Simulation summary

TASK on r2SCAN+rVV10 geometries predicts that a shorted capacitor of polar (Pca21) Hf0.5Zr0.5O2 (111) between Ru(0001) electrodes (6 cation planes thick, ordered alloy, hcp Ru strained to fit the film, abrupt single-domain model, polarization counted from cubic fluorite, with 1/2 O removed and 1/2 N added for each outermost cation at its top interface, at the bottom electrode) (remark: the same calculation in r2SCAN+rVV10 missed its lab check; includes any change in the interface's bonding) has a change in the electron barrier on polarization switching (pointing away from the electrode minus toward it) of -0.28 eV.
HSE predicts that a hafnium–hydrogen defect pair (Hf_Si–Hᵢ) in α-quartz O₂Si in P3₂21, No. 154 (spin-polarized, total moment 1 μB at charge state 0 and 0 μB at charge state -1, not the lowest-energy structure but a metastable one at charge state -1) (remark: one charge is never the lowest (negative U); one vibration describes it poorly; such barriers missed their lab check, and real ones can be far lower) has a classical capture barrier from the configuration-coordinate curves (electron capture at charge 0) of 0.42 eV, a Marcus capture barrier (electron capture at charge 0) of 0.23 eV and a Marcus capture barrier (hole capture at charge -1) of 0.70 eV.
transition-state theory on optB88-vdW//r2SCAN+rVV10 gives bis(ethylcyclopentadienyl)ruthenium adsorbed on a full inhibitor layer of hexanethiol (bound by HexSH → C6H13S* + ½ H2; 6.1 per nm²), less one molecule per cell, on bare Cu(111) (1.48 nm² cell, gas at 10 Pa) (remark: not checked against measurements; with estimated vibrations) a log10 of the equilibrium fractional coverage by the intact molecule, ignoring reactions (250 °C) of -7.0.
r2SCAN + Landauer transport predicts that the Σ3 (112) symmetric tilt grain boundary about the [11̄0] axis in CsCl-type NiAl, with P substituting for Al (solute coverage 4.98 atoms/nm²) (remark: this method missed its lab check on pure metals' clean boundaries; may not be converged) has a specific resistance added to the clean boundary's of 0.283 fΩ m², a specific resistance of 0.574 fΩ m², a mean electron reflection probability of 37.5 % and a Landauer conductance per area of 0.6540 ×10¹⁵ S/m².
HSE06 at r2SCAN's lattice predicts that a germanium–oxygen defect pair (Ge_Ga–O_N) in wurtzite GaN in P6₃mc, No. 186 (q = 0, point group Cs) has a mean distance from O to 3 Ga neighbours (for the defect's O) of 1.886 Å.
optB88-vdW//rev-vdW-DF2 predicts that the reaction SiF* → F* + Si* on Si-terminated NiSi₂(111) (remark: the same calculation in rev-vdW-DF2 missed its lab check) has an activation barrier from the adsorbed reactant of 0.44 eV.
harmonic transition-state theory on r2SCAN+rVV10//rev-vdW-DF2 predicts that the reaction HBr* → Br* + H* on N-terminated ε-TaN(10-11) (remark: the same calculation in rev-vdW-DF2 missed its lab check on barriers; the saddle is mainly another motion than the bond's breaking) has a log10 of the forward rate constant in s⁻¹ (200 °C) of 11.8, a log10 of the forward rate constant in s⁻¹ (300 °C) of 12.0, a log10 of the forward rate constant in s⁻¹ (400 °C) of 12.1, a log10 of the backward rate constant in s⁻¹ (300 °C, per site at unit coverages) of -12.9 and a log10 of the reaction probability per collision from the gas (300 °C) of 0.0.
ωB97X-D3(BJ) predicts that gaseous Al(CF3)Cl⁺ (singlet, rearranged, cation of: chloro(trifluoromethyl)aluminium) has a Al-C distance of 2.116 Å and a Al-Cl distance of 2.014 Å.